First-principles data

## amorphous SiO2 (4.1 OH/nm²), etch step (*O)2Si(OH)2 + H2O(g) + H2O(g) → (*O)Si(OH)3 + *OH + H2O(g) (H2O breaking the Si-O back bond, with a second H2O as the proton's relay), initial first coordination shell of one Si: four O neighbors at 1.60, 1.63, 1.64, 1.64 Å, in-plane cell area 1.45 nm²
r²SCAN+rVV10 results
remark: one patch of a glass that a learned potential made; one site of one small amorphous model; the surface is metastable, as it has a lower form
d(Si–O) of the new bond in the product: 1.64 Å
d(O–H) of the new bond in the product: 0.96 Å